Computed values

HSE06@PBE run on PtPdSe2S2, isolated sheet, uniaxial strain εxx = +1%, x ∥ shortest lattice vector (remark: doubtful) finished: E_vac − E_CBM = 4.30 eV
HSE06@PBE run on AsP, isolated sheet, under an in-plane biaxial strain of -0.75% finished: E_vac − E_CBM = 3.69 eV
DFT-r2SCAN run on ZrSSe, isolated sheet, in the SnSSe lattice finished: E_vac − E_CBM = 5.27 eV
DFT-r2SCAN run on Sb2Te3, sheet finished: E_vac − E_CBM = 4.27 eV
DFT-PBE run on WSSe, isolated sheet (remark: doubtful) finished: E_vac − E_CBM = 3.95 eV
DFT-PBE run on PtSSe, isolated sheet (remark: doubtful) finished: E_vac − E_CBM = 4.85 eV
HSE06@PBE run on GeS, isolated sheet, under an in-plane biaxial strain of -1.5% finished: E_vac − E_CBM = 3.13 eV
TPSS run on GeSb2Se2Te2, isolated sheet (remark: doubtful) finished: E_vac − E_CBM = 5.22 eV